{"formula": "amorphous InGaZnO₄ cooled from the melt at 3 K/ps", "case": "O atom (neighbours Ga at 1.88 Å (which has 4 O), In at 2.22 Å (6 O), In at 2.28 Å (5 O), In at 2.31 Å (6 O)), sample 2, generated by quenching, no defect introduced", "xc": "r2SCAN ΔSCF", "remark": "not checked against measurements; a learned potential made the glass", "ΔE_B(O 1s) with respect to the pristine-film O average [eV]": 0.05}